Formula; Case; Functional; Remark; log10 of the site-normalised net rate (s⁻¹) at 150 °C, parallel reactions not considered; log10 of the site-normalised net rate (s⁻¹) at 250 °C, parallel reactions not considered; log10 of the site-normalised net rate (s⁻¹) at 350 °C, parallel reactions not considered; log10 of the site-normalised net rate (s⁻¹) at 450 °C, parallel reactions not considered
SiOCH model surface of methylated a-SiO2 (2.8 Si-CH3/nm², 1.4 OH/nm²); reaction O-H* + Ge2H6 → O-GeH2(GeH3)* + H2, cell footprint 1.45 nm², gas pressure set to 10 Pa; transition-state theory on r²SCAN+rVV10; "this method missed its lab check on sticking probabilities; one patch of a glass that a learned potential made; the slab may have a lower form"; -17.8; -14.4; -12.0; -10.3